Computed values

| Crystal | Space group | Method | Result |
|---|---|---|---|
| aluminium thiophosphate | P-42c, #112 | r2SCAN+rVV10 | mass density 2.14 g/cm^3; formation energy ΔEcp relative to the most competing phases -16 meV per atom; cohesive energy (E_coh) 3.95 eV/atom |
| zirconium iridium arsenide (Zr4Ir7As6) | Im-3m, #229 | DFT-PBE | mass density 12.65 g/cm^3; formation energy ΔEcp relative to the most competing phases 242 meV per atom; cohesive energy (E_coh) 6.06 eV/atom; DOS at the Fermi level 0.82 per eV per atom |
| calcium rhodium arsenide (CaRh6As4) | R-3m, #166 | DFT-r2SCAN | mass density 9.22 g/cm^3; formation energy ΔEcp relative to the most competing phases 224 meV per atom; cohesive energy (E_coh) 4.69 eV/atom; DOS at the Fermi level 0.12 per eV per atom |
| V3O5(OH) | Cm, #8 | DFT-r2SCAN | mass density 4.63 g/cm^3; formation energy ΔEcp relative to the most competing phases 25 meV per atom; cohesive energy (E_coh) 5.75 eV/atom; DOS at the Fermi level 0.27 per eV per atom |
| Nb4SiB4 | Immm, #71 | DFT-PBE | mass density 7.05 g/cm^3; formation energy ΔEcp relative to the most competing phases 139 meV per atom; cohesive energy (E_coh) 7.01 eV/atom; DOS at the Fermi level 0.56 per eV per atom |
| Th2Fe15Al2 intermetallic | R-3m, #166 | DFT-r2SCAN | mass density 8.26 g/cm^3; formation energy ΔEcp relative to the most competing phases 51 meV per atom; cohesive energy (E_coh) 4.72 eV/atom; DOS at the Fermi level 0.76 per eV per atom |
| Pd2HgTe | Fm-3m | r2SCAN+rVV10 | mass density 12.10 g/cm^3; cohesive energy (E_coh) 3.15 eV/atom; DOS at the Fermi level 0.526 per eV per atom |
| NaBaBi intermetallic | P-62m, #189 | DFT-PBE | mass density 5.43 g/cm^3; cohesive energy (E_coh) 2.62 eV/atom |